DFT results

| crystal | space group | method | magnetic moment [μB per atom] |
|---|---|---|---|
| InSn3Sb | C2/m, no. 12 | r2SCAN | 0.00 |